Calculated properties

Compound; Case; Functional; Remark; Bulk-to-segregation-site energy difference for the solute, substitutional in bulk WSi2 as reference (negative = exothermic segregation) [eV]
Cu occupying Si sites at the (211) twin boundary of C11b WSi2; Si-site substitution, d = 1.2 Å from the GB plane, GB area per solute 0.85 nm²; DFT (r2SCAN); not checked against measurements; -0.53